Simulation summary

When ZnNiFeGaO$_5$ [P3m1, trigonal] is calculated with HSE06, the magnetic moment is 0.00 μ_B/atom.

When GaSn$_3$As$_5$ [P222, orthorhombic] is calculated with r2SCAN+rVV10, the magnetic moment is 0.00 μ_B/atom.

We ran r2SCAN on Ni$_2$SiS$_4$ [Fd$\bar{3}$m, cubic] and found that its magnetic moment is 0.00 μ_B/atom.

We ran r2SCAN+U+rVV10 on Bi$_2$VO$_4$ [C2/m, monoclinic] and found that its magnetic moment is 0.00 μ_B/atom.

When PtGaSi$_2$ [P$\bar{3}$m1, trigonal] is calculated with r2SCAN, the magnetic moment is 0.00 μ_B/atom.

When VP [I4$_1$md, tetragonal] is calculated with r2SCAN+rVV10, the magnetic moment is 0.00 μ_B/atom.

When Sc$_2$MnAlBi [P6$_3$/mmc, hexagonal] is calculated with r2SCAN+rVV10, the magnetic moment is 0.00 μ_B/atom.

We ran r2SCAN on Sc$_2$MoN$_4$ [Cmcm, orthorhombic] and found that its magnetic moment is 0.00 μ_B/atom.

We ran r2SCAN on Li$_4$TiMo$_{12}$S$_{16}$ [P$\bar{1}$, triclinic] and found that its magnetic moment is 0.00 μ_B/atom.

We ran r2SCAN on CaRuInGe2 [P42/mmc] and found that its magnetic moment is 0.00 μ_B/atom.

When Mg$_3$GePo$_4$ [Pm$\bar{3}$m, cubic] is calculated with r2SCAN, the magnetic moment is 0.00 μ_B/atom.

We ran r2SCAN+U on CoMoF5 [I-4] and found that its magnetic moment is 0.00 μ_B/atom.